Simulation summary

r2SCAN+rVV10//rev-vdW-DF2 predicts that the reaction HCOOH* → HCOO* + H* on Ir(111) precovered with 1.9 (MeCp) per nm² (1.61 nm² cell) (remark: the same calculation in rev-vdW-DF2 missed its lab check on clean surfaces' barriers; any barrier to entering the layer is left out) has a transition-state energy referenced to the vapour-phase reactant of -0.64 eV. rev-vdW-DF2 gives the elementary step (CH₃)₂NNH₂* → CH₃N(CH₂)NH₂* + H* on EtCp-covered Rh(111) (1.9 EtCp nm⁻²) (surface cell area 1.57 nm²) (remark: this method missed its lab check on clean surfaces' barriers; any barrier to entering the layer is left out) a transition-state energy referenced to the vapour-phase reactant of -0.43 eV.